First-principles data

r²SCAN gives calcium nickel tin antimonide (Ca2Ni4SnSb3) [#115] a total DOS at the Fermi energy calculated with SOC of 0.51 per eV per atom.

r2SCAN+rVV10 predicts that K3PaU2S6 [C2/m] has a total DOS at the Fermi energy calculated with SOC of 0.26 per eV per atom.

r²SCAN predicts that scandium tungsten silicide (Sc2W3Si4) [#14] has a total DOS at the Fermi energy calculated with SOC of 0.29 per eV per atom and a spin-orbit-corrected cohesive energy E_coh of 6.06 eV per atom.

r2SCAN+rVV10 predicts that scandium tin bismuth telluride (Sc4SnBiTe2) [#10] has a total DOS at the Fermi energy calculated with SOC of 0.31 per eV per atom.

r²SCAN predicts that yttrium iridium gallium germanide (Y2Ir4GaGe3) [#115] has a total DOS at the Fermi energy calculated with SOC of 0.49 per eV per atom.

r²SCAN predicts that intermetallic LaNiAuSn2 [#129] has a total DOS at the Fermi energy calculated with SOC of 0.37 per eV per atom.

r2SCAN+rVV10 predicts that Sb4Te3 [#166] has a total DOS at the Fermi energy calculated with SOC of 0.06 per eV per atom.

r²SCAN predicts that La2Y3Sn2 [C2/m] has a total DOS at the Fermi energy calculated with SOC of 0.54 per eV per atom.

r²SCAN predicts that intermetallic YMg2Ir [#63] has a total DOS at the Fermi energy calculated with SOC of 0.56 per eV per atom and a spin-orbit-corrected cohesive energy E_coh of 3.97 eV per atom.

r²SCAN predicts that Cu2MgSbS4 [#121] has a total DOS at the Fermi energy calculated with SOC of 0.43 per eV per atom.

r²SCAN gives intermetallic Zr5Pt [#65] a total DOS at the Fermi energy calculated with SOC of 0.86 per eV per atom and a spin-orbit-corrected cohesive energy E_coh of 5.85 eV per atom.

r²SCAN predicts that Nb3V3Ir2 [R32] has a total DOS at the Fermi energy calculated with SOC of 0.53 per eV per atom and a spin-orbit-corrected cohesive energy E_coh of 6.20 eV per atom.